{"compound": "ZrAgAl2", "space_group": "P4/mmm, No. 123", "method": "DFT (PBEsol)", "bulk modulus [GPa]": 115}
{"compound": "LaIrGe", "space_group": "P-6m2", "method": "PET-OMat-S (machine-learned potential)", "bulk modulus [GPa]": 92}
{"compound": "AuAgCl6", "space_group": "P312, No. 149", "method": "PBE0", "calculated band gap [eV]": 1.48}
{"compound": "Y3Al4Ge2", "space_group": "P-62m", "method": "SevenNet-l3i5 (machine-learned potential)", "volume [Å³ per atom]": 20.5}
{"compound": "SrHfV2O8", "space_group": "C2/m", "system": "+0.75% uniaxial strain along [001]", "method": "r2SCAN0", "calculated smallest direct gap [eV]": 5.737}
{"compound": "LuAlO3 (lutetium orthoaluminate)", "space_group": "R3c, No. 161", "method": "r2SCAN meta-GGA", "density [g/cm³]": 8.295, "mean distance to the nearest neighbour [Å]": 1.937, "lattice constant a [Å]": 5.215, "lattice constant c [Å]": 12.75, "mean distance from the Lu site to its 6 nearest neighbours [Å]": 2.293, "expt.": "LuAlO3 (perovskite, Pnma): density 8.34 g/cm³ (single crystal)"}
{"compound": "In3GaTeSeS2", "space_group": "Pm, No. 6", "method": "DFT (PBEsol)", "remark": "doubtful: it relaxed to a cell whose proportions differ from the given one's by over 8%", "mean electronic relative permittivity": 14.00, "long-wavelength refractive index (mean over directions)": 3.742}
{"compound": "InGaAl2Sb4", "space_group": "P-4m2, No. 115", "method": "PET-MAD-S 1.6 (machine-learned potential)", "formation energy [eV per atom]": -0.24}